First-principles data

* wurtzite cadmium telluride, Sn at the Te position (Sn(Te)), 1 out of 18: r2SCAN+rVV10 substitution energy E_sub 2.94 eV
* monoclinic OsHCl6 (C2/m, monoclinic), Tc at the Os position (Tc(Os)), 1 out of 4: HSE06 (remark: doubtful: it includes the strain energy of another functional's geometry) substitution energy E_sub -1.15 eV
* tetragonal LiZn2GaSe4 (I-42m, tetragonal), Ti at the Ga position (Ti(Ga)), 1 out of 4: N12 (remark: doubtful: it includes the strain energy of another functional's geometry) substitution energy E_sub 0.07 eV
* rhombohedral Bi10Se3 (R-3m, rhombohedral), Cl at the Se position (Cl(Se)) (3-fold site), 1 out of 12: rVV10 substitution energy E_sub -0.44 eV
* trigonal hafnium digermanide (HfGe2) (P3212, trigonal), Ta at the Hf position (Ta(Hf)), 1 out of 9: PET-OMAD-S (machine-learned potential) substitution energy E_sub 0.62 eV
* chalcostibite copper antimony disulfide (Pnma, orthorhombic), Au at the Sb position (Au(Sb)), 1 out of 8: PBEsol (remark: doubtful) substitution energy E_sub 1.31 eV
* triclinic MgCu2Zn10 (P-1, triclinic), Pt at the Cu position (Pt(Cu)) (site 2 of 2), 1 out of 4: r2SCAN substitution energy E_sub -1.27 eV
* rhombohedral MgY3Zn4 (R-3m, rhombohedral), In at the Mg position (In(Mg)), 1 out of 4: PET-OMat-S (machine-learned potential) substitution energy E_sub -0.08 eV
* YCu3Ga2 (P6/mmm), Zn substituting for Ga, 1 in 12: PBEsol substitution energy E_sub 0.31 eV
* MgLaAgIn (F-43m), Cd substituting for In, 1 in 8: PBEsol substitution energy E_sub 0.16 eV
* monoclinic Si7C3 (Cm, monoclinic), Bi at the Si position (Bi(Si)) (site 4 of 7), 1 out of 21: r2SCAN substitution energy E_sub 2.09 eV
* Sr2SnF8 (C2/m), Ge substituting for Sn, 1 in 4: r2SCAN+rVV10 (remark: doubtful: it includes the strain energy of another functional's geometry) substitution energy E_sub 0.25 eV
* hexagonal Sc2RhGa3 (P63/mmc, hexagonal), Zn at the Ga position (Zn(Ga)), 1 out of 18: HSE06 substitution energy E_sub 0.43 eV
* ordered Hf0.75Ti0.25Te2, As at the Te position (As(Te)) (next to 3 Hf) in a sheet, 1 out of 24: PET-MAD-S 1.6 (machine-learned potential) substitution energy E_sub 0.96 eV
* BaSrHfZrO6 (P21), Sc substituting for Ba, 1 in 4: LDA (remark: doubtful: it includes the strain energy of another functional's geometry) substitution energy E_sub 2.11 eV
* 6R-tantalum disulfide, Te at the S position (Te(S)) (site 1 of 4), 1 out of 16: vdW-DF2 (remark: doubtful: it includes the strain energy of another functional's geometry) substitution energy E_sub 1.87 eV
* monoclinic Sc4In2AlN7 (C2/m, monoclinic), Pb at the Sc position (Pb(Sc)) (site 2 of 2), 1 out of 8: HSE06 (remark: doubtful: it includes the strain energy of another functional's geometry) substitution energy E_sub 8.07 eV
* cubic Rh2NiAl (Fm-3m, cubic), Pt at the Ni position (Pt(Ni)), 1 out of 8: r2SCAN substitution energy E_sub 0.63 eV
* orthorhombic La3AlO (Cmcm, orthorhombic), Zr at the La position (Zr(La)) (15-fold site), 1 out of 18: AM05 (remark: doubtful: it includes the strain energy of another functional's geometry) substitution energy E_sub 0.31 eV
* monoclinic La6Sb5Se (C2/m, monoclinic), K at the La position (K(La)) (site 1 of 2), 1 out of 18: HSE06 substitution energy E_sub 2.51 eV
* monoclinic Ga2S3 (Cc), Hg substituting for Ga (site 1 of 2), 1 in 16: LDA (remark: doubtful: it includes the strain energy of another functional's geometry) substitution energy E_sub 2.11 eV
* perovskite YGaO3 (Pnma, orthorhombic), Se at the O position (Se(O)) (4-fold site), 1 out of 24: PBEsol (remark: doubtful: the cell isn't fully relaxed) substitution energy E_sub 5.80 eV
* rhombohedral La3YO6 (R-3, rhombohedral), P at the O position (P(O)) (site 1 of 2), 1 out of 24: r2SCAN+D3(BJ) substitution energy E_sub 7.04 eV
* tetragonal Cd2SnSiAs4 (I-4, tetragonal), Pb at the Sn position (Pb(Sn)), 1 out of 4: SevenNet-l3i5 (machine-learned potential) substitution energy E_sub 0.62 eV